RhPtCu2 (R3m), (11-20) surface, 5.3 Å film by r2SCAN+SOC → E_vac − EF 4.80 eV
AlWTi2(110) surface (Fm-3m), d_slab = 4.5 Å by DFT (r2SCAN) → mean density of states in a window of roughly ±0.2 eV centred on EF 1.484 states/eV per atom